Simulation summary

Compound & Symmetry & System & Theory & Remark & Result \\
\hline
monoclinic Sr$_{6}$SSe$_{3}$Te$_{2}$ & No. 12 & - & PET-OMAD-S (machine-learned potential) & - & shear modulus (VRH average) 26.14 GPa; Young's modulus (Voigt–Reuss–Hill average) 65.60 GPa; ν$_{H}$ 0.255; longitudinal sound velocity v$_{l}$ (polycrystalline) 4.136 km s⁻¹; transverse sound velocity v$_{t}$ of the polycrystalline aggregate 2.372 km s⁻¹; elastic-constant Debye temperature T$_{D}$ 249.0 K \\
orthorhombic ZrSi$_{2}$CGe$_{2}$ & No. 44 & +3% (100) biaxial strain & DFT (PBEsol) & doubtful & elastic strain energy 24.25 meV per atom \\